Computed values

At the transition-state theory on rev-vdW-DF2//r²SCAN+rVV10 level, bis(tert-butylimido)bis(dimethylamido)molybdenum adsorbed on a full inhibitor layer of ethanol (bound by EtOH → C2H5O* + ½ H2; 6.7 per nm²), less one molecule per cell, on clean (100)-oriented TiN surface (surface cell area 1.78 nm², p = 10 Pa) (remark: not checked against measurements; with estimated vibrations) shows a log10 of the equilibrium fractional coverage by the intact molecule, ignoring reactions (250 °C) of -11.3.
According to transition-state theory on r²SCAN+rVV10, tetrakis(dimethylamido)hafnium adsorbed on a full inhibitor layer of pyrrole (bound by pyrrole + OH* → C4H4N* + H2O; 3.3 per nm²) on a-HfO2 with a surface OH coverage of 6.7 per nm² (surface cell area 1.19 nm², p = 10 Pa) (remark: not checked against measurements; one patch of a glass that a learned potential made; with estimated vibrations) has a log10 of the equilibrium fractional coverage by the intact molecule, ignoring reactions (250 °C) of -6.7.
According to transition-state theory on HSE06-D3(BJ)//r²SCAN+rVV10, bis(ethylcyclopentadienyl)ruthenium adsorbed on a full inhibitor layer of aniline (bound by aniline + OH* → C6H6N* + H2O; 3.6 per nm²) on w-CoO(0001) with a bridging OH density of 5.7 × 10¹⁴ cm⁻² (Co native oxide model) (surface cell area 1.40 nm², p = 10 Pa) (remark: not checked against measurements; with estimated vibrations) has a log10 of the equilibrium fractional coverage by the intact molecule, ignoring reactions (250 °C) of -6.9.
At the transition-state theory on r²SCAN+rVV10 level, MoOCl4 adsorbed on a full inhibitor layer of butanethiol (bound by BuSH → C4H9S* + ½ H2; 5.9 per nm²), less one molecule per cell, on clean Mo(110) surface (surface cell area 1.54 nm², p = 10 Pa) (remark: not checked against measurements; the inhibitors move aside, over an unknown barrier; with estimated vibrations) shows a log10 of the equilibrium fractional coverage by the intact molecule, ignoring reactions (400 °C) of 0.0.
At the transition-state theory on rev-vdW-DF2//r²SCAN+rVV10 level, dimethylbis(methylcyclopentadienyl)hafnium adsorbed on a full inhibitor layer of bis(dimethylamino)dimethylsilane (bound by SiMe2(NMe2)2 + H* → SiC4H12N* + C2H7N; 2.1 per nm²) on a-SiO2 with a surface OH coverage of 4.1 per nm² (surface cell area 1.45 nm², p = 10 Pa) (remark: not checked against measurements; one patch of a glass that a learned potential made; the slab has a lower form; with estimated vibrations) shows a log10 of the equilibrium fractional coverage by the intact molecule, ignoring reactions (250 °C) of -7.4.
At the transition-state theory on optB88-vdW//r²SCAN+rVV10 level, isopropoxodimethylaluminium adsorbed on a full inhibitor layer of (dimethylamino)trimethylsilane (bound by SiMe3(NMe2) → SiC5H14N* + ½ H2; 2.0 per nm²), less one molecule per cell, on clean W(110) surface (surface cell area 1.48 nm², p = 10 Pa) (remark: not checked against measurements; with estimated vibrations) shows a log10 of the equilibrium fractional coverage by the intact molecule, ignoring reactions (250 °C) of 0.0.
At the transition-state theory on rev-vdW-DF2//r²SCAN+rVV10 level, bis(cyclopentadienyl)ruthenium adsorbed on a full inhibitor layer of aniline (bound by aniline → C6H6N* + ½ H2; 1.9 per nm²), less one molecule per cell, on bare Ru(0001) (1.57 nm² cell, gas at 10 Pa) (remark: not checked against measurements; with estimated vibrations) shows a log10 of the equilibrium fractional coverage by the intact molecule, ignoring reactions (250 °C) of 0.0.
According to transition-state theory on HSE06-D3(BJ)//r²SCAN+rVV10, tetrakis(dimethylamido)hafnium adsorbed on a full inhibitor layer of butyltrihydroxysilane (bound by Si(nBu)(OH)3 + NH2* → SiC4H11O3* + NH3; 3.4 per nm²), less one molecule per cell, on amorphous Si3N4 with 4.3 NH2 and 4.3 NH per nm² (1.16 nm² cell, gas at 10 Pa) (remark: not checked against measurements; one patch of a glass that a learned potential made; the reference layer relaxed to a lower form; the slab has a lower form; with estimated vibrations) has a log10 of the equilibrium fractional coverage by the intact molecule, ignoring reactions (250 °C) of -3.9.
At the transition-state theory on optB88-vdW//r²SCAN+rVV10 level, MoCl5 adsorbed on a full inhibitor layer of methanethiol (bound by MeSH + OH* → CH3S* + H2O; 4.5 per nm²) on a-Al2O3 with a surface OH coverage of 7.2 per nm² (surface cell area 1.11 nm², p = 10 Pa) (remark: not checked against measurements; one patch of a glass that a learned potential made; the slab has a lower form; with estimated vibrations) shows a log10 of the equilibrium fractional coverage by the intact molecule, ignoring reactions (400 °C) of -3.8.
According to transition-state theory on optB88-vdW//r²SCAN+rVV10, tricarbonyl(trimethylenemethane)ruthenium adsorbed on 4H-SiC(0001) slab with every top-layer silicon atom terminated by one OH group (surface cell area 0.98 nm², p = 10 Pa) (remark: not checked against measurements; on the hexagonally stacked one of this polytype's two terraces) has a log10 of the equilibrium fractional coverage by the intact molecule, ignoring reactions (250 °C) of -8.2.
At the transition-state theory on ωB97M-V//r²SCAN+rVV10 level, MoO2Cl2 adsorbed on a full inhibitor layer of (dimethylamino)trimethylsilane (bound by SiMe3(NMe2) + H* → SiC3H9* + C2H7N; 2.7 per nm²), less one molecule per cell, on amorphous WO3 with 4.1 OH per nm² (a model of tungsten's native oxide) (1.46 nm² cell, gas at 10 Pa) (remark: not checked against measurements; one patch of a glass that a learned potential made; with estimated vibrations) shows a log10 of the equilibrium fractional coverage by the intact molecule, ignoring reactions (400 °C) of -7.9.
According to transition-state theory on optB88-vdW//r²SCAN+rVV10, bis(ethylcyclopentadienyl)ruthenium adsorbed on a full inhibitor layer of benzotriazole (bound by benzotriazole → C6H4N3* + ½ H2; 4.7 per nm²), less one molecule per cell, on clean Cu(111) surface (surface cell area 1.48 nm², p = 10 Pa) (remark: not checked against measurements; with estimated vibrations) has a log10 of the equilibrium fractional coverage by the intact molecule, ignoring reactions (250 °C) of -7.7.